Computed values

ωB97M-V//r2SCAN+rVV10 predicts that the reaction F* + MoOCl4 → MoOFCl4* (bound by one of its O in the place of that F) on amorphous Al2O3 with 7.2 F per nm² (1.11 nm² cell) (remark: r2SCAN+rVV10 missed its lab check on barriers; one patch of a glass that a learned potential made; the slab has a lower form) has a ΔE_TS (vs. separated reactants) of 0.06 eV.
r2SCAN+rVV10 predicts that an N atom (bonded to 3 C) of gaseous N,N'-diisopropyl-N'',N''-dimethylguanidine (Hguan) (isolated molecule) has a smallest bonded N–C distance of 1.39 Å and a d_max(N–C) of 1.46 Å.